DFT results

Q: What does r²SCAN+rVV10 give for a lone Ru adatom on the W-alloyed Mo(110) surface, with W in 25% of top-layer sites (remark: the added element's arrangement is assumed)?
A: The nearest-neighbor Mo distance at the saddle point of the minimum-barrier hop is 2.31 Å, the height above the topmost atom of the clean surface at the saddle point of the lowest-barrier hop is 1.79 Å, the Bader charge at the saddle point for the most favorable hop is -0.54 e and the unsigned Hirshfeld spin moment of the adatom in the transition state for the easiest hop is 0.00 μB.